DFT results

## Ga₂O₃ in the amorphous state, O atom (bonded to 3 Ga; 3.27 Å from the defect) (the lower in coupling of 2 such) at interstitial H (charge +1; as a hydroxyl; nearest metals Ga at 2.4 Å, Ga at 2.5 Å, Ga at 2.6 Å, Ga at 2.7 Å and Ga at 3.2 Å)
HSE06 on r²SCAN geometries results
remark: such values missed their lab check; a learned potential made the glass
C_Q(¹⁷O): -2.74 MHz

## diamond (C), Auᵢ
DD-RSH-CAM results
remark: a lower state may be missing; not converged with the cell's size; a charge may not be stable; the guest may have taken a host atom's site; this method missed its lab check on levels
PL band width W(300 K) for hole capture by the 0 state: 0.78 eV

## bare Ru(0001) slab, reaction [C5H14NSi]* + Ta(NMe2)5 → NMe2* + [C5H14NSi]Ta(NMe2)4* (Ta(NMe2)5 = pentakis(dimethylamido)tantalum) at a full inhibitor layer of (dimethylamino)trimethylsilane (bound by SiMe3(NMe2) → SiC5H14N* + ½ H2; 1.9 per nm²), in-plane cell area 1.57 nm², pressure of the gas 10 Pa
transition-state theory on r²SCAN+rVV10 results
remark: not checked against measurements; from a constrained structure, not a true saddle; with estimated vibrations
log10 of the first-order pre-exponential factor for reaction of the adsorbed species in s⁻¹ at 250 °C: 9.0
base-10 logarithm of the unimolecular rate constant from the adsorbed state in s⁻¹ at 250 °C: -19.9

## the reaction Al(C2H5)3* → Al(C2H5)2* + C2H5* on Al-terminated RuAl(100) precovered with 15.8 O per nm², 1.07 nm² cell
RPBE//rev-vdW-DF2 results
remark: the surface itself rearranges; an adsorbed state may be short-lived; it may split as it lands; may include a further rebuilding of the surface
forward activation barrier from the adsorbed reactant: 0.06 eV

## gaseous SO, name: sulfur monoxide
ωB97M-V//ωB97X-D3(BJ) results
remark: the singlet is spin-contaminated, so the true gap is probably about twice this
ΔE_elec(singlet − triplet): 0.36 eV

## gaseous CHF2I, name: difluoroiodomethane
ωB97M-V//ωB97X-D3(BJ) results
remark: not checked against measurements; spin-contaminated
E(neutral) − E(anion) at the optimised anion geometry (weakly bound fragments): 3.35 eV

## β-Si₃N₄, Zr_Si, charge -1, spin 1/2, about Cs symmetry, nucleus: Si with 4 N at 1.67 to 1.76 Å, 2.93 Å from the atom with the most spin, mean of 2 alike
PBEsol on HSE06 geometries results
remark: the isotropic part lacks core polarization
²⁹Si a_iso: -6.08 MHz
silicon-29 dipolar hyperfine coupling constant (A∥ − A_iso)/2: -4.69 MHz

## α-Al₂O₃ (R-3c), Cr_Al, most favourable atomic arrangement for each defect charge
r2SCAN results
remark: not checked against measurements
(0/1+) CTL above the VBM: 1.09 eV
pressure coefficient of the energy separation from the VBM up to the (+1/0) level: 6 meV/GPa
pressure derivative of the (+1/0) level depth below the conduction-band minimum: 44 meV/GPa

## an isolated pair of neutral Na and Hf atoms, lowest electronic state found, head-on collision, by centre-of-mass energy
scalar-relativistic Hartree-Fock results
remark: not checked against measurements
minimum approach distance at an energy of 300 eV: 0.736 Å
minimum approach distance at an energy of 1000 eV: 0.522 Å
minimum approach distance at an energy of 3000 eV: 0.3586 Å

## amorphous HfO₂ with a surface OH concentration of 6.7 per nm², reaction O-H* + ZrCp(NMe2)3 → O-Zr(C5H5)(NMe2)2* + HNMe2 (first ligand exchange), surface supercell of 1.19 nm²
HSE06-D3(BJ)//r²SCAN+rVV10 results
remark: r2SCAN+rVV10 missed its lab check on barriers; a barrierless path may exist; one patch of a glass that a learned potential made; other bonds change too
reverse activation barrier measured from the adsorbed final state: 0.61 eV
energetic span δE, max(E_j − E_i) with state j after state i, desorption included: 0.45 eV

## InGaZnO₄ in the amorphous state, In atom (bonded to 5 O at 2.09 to 2.25 Å), melt-quench model no. 2, without defects
HSE06 on r²SCAN geometries results
remark: such values missed their lab check, which had only other elements; a learned potential made the glass
quadrupole coupling constant C_Q of ¹¹⁵In: 324 MHz

## gas-phase dissociation Ru(allyl)I → Ru(allyl) + I
r²SCAN-D4//ωB97X-D3(BJ) results
remark: not checked against measurements
energy required to break the bond at T = 0 K: 3.20 eV

## zinc-blende InP, Si_In, defect charge of +1
PBEsol results
silicon–phosphorus distance for the 4 closest phosphorus neighbors: 2.31 Å
Si–P bond-stretching force constant (4 nearest P neighbours): 5.7 eV/Å²

## gaseous InMe3(OH2), name: aquatrimethylindium
ωB97M-V without VV10//ωB97X-D3(BJ) results
remark: not checked against measurements
isotropic static electronic polarizability: 13.0 Å3

## bare (100) face of TiN, reaction [C5H4N]* + MoF6 → F* + [C5H4N]MoF5* at a full inhibitor layer of pyridine (bound by pyridine → C5H4N* + ½ H2; 4.5 per nm²), less one molecule per cell,, in-plane cell area 1.78 nm², pressure of the gas 10 Pa
transition-state theory on r²SCAN+rVV10 results
remark: not checked against measurements; from a constrained structure, not a true saddle; its electronic state is in doubt; the adsorbed precursor is ionized, so this holds only at about one per cell; the constraint may raise the top; the top lies beyond the product, and no barrier on the way was located; with estimated vibrations
log10 of the first-order pre-exponential factor for reaction of the adsorbed species in s⁻¹ at 400 °C: 11.8

## wurtzite ZnO (P6₃mc), Cu_Zn, charge +1, spin 1, about C1 symmetry, nucleus: Cu with 4 O at 1.88 to 1.91 Å, part of the defect and with the most spin
PBEsol on HSE06 geometries results
remark: transition-metal guests' couplings missed their lab check; much of the isotropic part may be the PAW potential's error; the orbital term is left out, and may be large
A_iso(⁶³Cu): -130 MHz